Simulation summary

NiCu (Pmmn) by PBEsol → a-axis lattice constant 2.481 Å, lattice constant b 4.077 Å, lattice parameter c 4.303 Å, density 9.328 g/cm^3, average nearest-neighbor distance ⟨d_NN⟩ 2.458 Å, shortest bond length from Ni to its first coordination sphere 2.458 Å
Ba6In2NF (Fm-3m) by PBEsol → a-axis lattice constant 11.00 Å, density 5.423 g/cm^3, average nearest-neighbor distance ⟨d_NN⟩ 2.926 Å, shortest bond length from Ba to its first coordination sphere 2.664 Å, longest center-to-vertex distance in the Ba coordination polyhedron 2.836 Å
K2Hg2BiSb (P-6m2) by PBEsol → a-axis lattice constant 4.880 Å, lattice parameter c 10.23 Å, density 6.378 g/cm^3, average nearest-neighbor distance ⟨d_NN⟩ 3.131 Å, shortest bond length from Sb to its first coordination sphere 2.818 Å, longest center-to-vertex distance in the Sb coordination polyhedron 2.818 Å
GeTiSSe3 (P3m1), at 3 GPa by rev-vdW-DF2 → a-axis lattice constant 3.502 Å, lattice parameter c 11.36 Å, density 5.357 g/cm^3, average nearest-neighbor distance ⟨d_NN⟩ 2.504 Å, average nearest-neighbor distance at the 6-coordinate Ge site 2.541 Å
CoNi3Al4 (P4/mmm), at 6 GPa by PBEsol → a-axis lattice constant 2.816 Å, lattice parameter c 11.35 Å, density 6.328 g/cm^3, average nearest-neighbor distance ⟨d_NN⟩ 2.441 Å, shortest bond length from Al to its first coordination sphere 2.432 Å, longest center-to-vertex distance in the Al coordination polyhedron 2.455 Å
1T-TiTe2 by r2SCAN+D3(BJ) → a-axis lattice constant 3.779 Å, lattice parameter c 6.545 Å, density 6.218 g/cm^3, average nearest-neighbor distance ⟨d_NN⟩ 2.762 Å, shortest bond length from Ti to its first coordination sphere 2.762 Å, longest center-to-vertex distance in the Ti coordination polyhedron 2.762 Å; vs expt.: a = 3.76 Å (hexagonal), density 6.24 g/cm³
tetragonal SrZrO3 (I4/mcm), -2.4% biaxial strain in the (001) plane by PBEsol → a-axis lattice constant 5.606 Å, lattice parameter c 8.445 Å, density 5.677 g/cm^3, average nearest-neighbor distance ⟨d_NN⟩ 2.166 Å, shortest bond length from Sr to its first coordination sphere 2.557 Å, longest center-to-vertex distance in the Sr coordination polyhedron 2.803 Å; vs expt.: unstrained SrZrO3 (tetragonal perovskite, I4/mcm): density 5.3 g/cm³ (1173 K, theoretical density); unstrained SrZrO3 (tetragonal, I4/mcm): a = 5.85, c = 8.295 Å (high-temperature form, above 900 C)
InGaAlSb3 (P1), Imm2 order by PBEsol → a-axis lattice constant 4.429 Å, lattice constant b 8.861 Å, lattice parameter c 9.909 Å, density 5.193 g/cm^3, average nearest-neighbor distance ⟨d_NN⟩ 2.691 Å
ordered Na0.8Li0.2F (I4/mmm), +2% biaxial strain in the (001) plane by PBE → a-axis lattice constant 3.338 Å, lattice parameter c 22.59 Å, density 2.558 g/cm^3, average nearest-neighbor distance ⟨d_NN⟩ 2.207 Å, shortest bond length from Li to its first coordination sphere 2.081 Å, longest center-to-vertex distance in the Li coordination polyhedron 2.360 Å
Pt3Ta2Se8 (Pbam), -1% biaxial strain in the (001) plane by PBEsol → a-axis lattice constant 10.74 Å, lattice constant b 14.88 Å, lattice parameter c 3.563 Å, density 9.208 g/cm^3, average nearest-neighbor distance ⟨d_NN⟩ 2.473 Å, shortest bond length from Pt to its first coordination sphere 2.423 Å
geikielite (MgTiO3) (R-3) by PBEsol → a-axis lattice constant 5.052 Å, lattice parameter c 13.87 Å, density 3.906 g/cm^3, average nearest-neighbor distance ⟨d_NN⟩ 1.900 Å, shortest bond length from Ti to its first coordination sphere 1.863 Å, longest center-to-vertex distance in the Ti coordination polyhedron 2.095 Å; vs expt.: a = 5.054, c = 13.898 Å (geikielite, ilmenite type, 299 K, X-ray diffraction), density 3.896 g/cm³ (geikielite, rhombohedral, X-ray)
GeSi7 (Cmm2) by PBE → a-axis lattice constant 3.890 Å, lattice constant b 9.501 Å, lattice parameter c 9.559 Å, density 2.531 g/cm^3, average nearest-neighbor distance ⟨d_NN⟩ 2.372 Å, shortest bond length from Si to its first coordination sphere 2.360 Å
MgSn5O6 (P4mm), +1.5% biaxial strain in the (001) plane by r2SCAN+D3(BJ) → a-axis lattice constant 3.877 Å, lattice parameter c 14.03 Å, density 5.620 g/cm^3, average nearest-neighbor distance ⟨d_NN⟩ 2.170 Å, shortest bond length from Mg to its first coordination sphere 1.980 Å, longest center-to-vertex distance in the Mg coordination polyhedron 1.980 Å
In3GaTe2Se2, sheet, +1% uniaxial strain in its plane, at right angles to a shortest lattice vector by PBEsol → a-axis lattice constant 4.061 Å, lattice constant b 7.101 Å, average nearest-neighbor distance ⟨d_NN⟩ 2.636 Å, vertical distance between the top and bottom atoms 5.612 Å, shortest bond length from Te to its first coordination sphere 2.676 Å, longest center-to-vertex distance in the Te coordination polyhedron 2.826 Å
ordered Ge0.25Si0.75O2 (P2/m), +1% biaxial strain in the (010) plane by PBEsol → a-axis lattice constant 4.290 Å, lattice constant b 2.715 Å, lattice parameter c 8.606 Å, density 4.719 g/cm^3, average nearest-neighbor distance ⟨d_NN⟩ 1.793 Å, shortest bond length from Ge to its first coordination sphere 1.841 Å
LuGa2AlO6 (Cm), -3% biaxial strain in the (001) plane by PBE → a-axis lattice constant 12.34 Å, lattice constant b 3.063 Å, lattice parameter c 6.071 Å, density 6.491 g/cm^3, average nearest-neighbor distance ⟨d_NN⟩ 1.859 Å, shortest bond length from O to its first coordination sphere 1.774 Å